Compound	Symmetry	Functional	Result
ScZr6Fe2	C2/m	r2SCAN	Zr–Fe nearest-neighbor distance 2.64 angstrom; Sc–Fe nearest-neighbor distance 3.03 angstrom
Be2(BO3)Cl	R-3c	r2SCAN	hole effective mass m_h* in the (001) plane 4.0 m₀; hole mass parallel to the c-axis 2.4 m₀